monoclinic Ag₂ScRuO₅ (P2₁/c); DFT (r2SCAN); computed smallest valence-to-conduction band separation at the same k-point: 1.03 eV
InAlNbTe<sub>5</sub> (No. 4); r²SCAN+rVV10; computed smallest valence-to-conduction band separation at the same k-point: 0.15 eV
Cs4Pt(N3)2 (I-42d); hybrid DFT (HSE06); computed smallest valence-to-conduction band separation at the same k-point: 2.81 eV; computed band gap with SOC: 2.49 eV
Ba<sub>3</sub>Ca<sub>5</sub>Si<sub>4</sub> (No. 6); DFT (r2SCAN); computed smallest valence-to-conduction band separation at the same k-point: 0.46 eV
K<sub>3</sub>Ta<sub>2</sub>TcO<sub>8</sub>F (No. 65); hybrid DFT (HSE06); computed smallest valence-to-conduction band separation at the same k-point: 1.57 eV
Cs2TlInS4 (I-4); hybrid DFT (HSE06); computed smallest valence-to-conduction band separation at the same k-point: 2.29 eV; density ρ: 4.42 g/cm3
Ba<sub>2</sub>Ag(PO<sub>4</sub>)<sub>2</sub> (No. 14); hybrid DFT (HSE06); computed smallest valence-to-conduction band separation at the same k-point: 2.06 eV
MgHfN<sub>2</sub> (No. 141); hybrid DFT (HSE06); computed smallest valence-to-conduction band separation at the same k-point: 1.78 eV